First-principles data

[optB86b-vdW] GaInTe2 [#186], ultrathin sheet, number of layers: 2 (remark: doubtful): electron affinity (EA) = 4.2 eV
[DFT-PBEsol] ζ′-SnAu5, Ga atom occupying a Sn lattice site, site fraction 1/4: unit-cell parameter a = 5.021 angstrom, lattice parameter c = 14.52 angstrom, average nearest-neighbor distance at the 12-coordinate dopant site = 2.879 angstrom, relative change in volume per atom = -1.355 %
[DFT-PBE] AlScGa2In4N8 [#5]: average distance from Al to its 4 nearest neighbors = 1.935 angstrom, average distance from Sc to its 4 nearest neighbors = 2.079 angstrom
[DFT (LDA)] periclase (magnesium monoxide), neutral Mg vacancy, 54-atom simulation cell: total spin magnetic moment of the cell = 1.952 Bohr magnetons, maximum spin magnetic moment on a single atom = 0.159 Bohr magnetons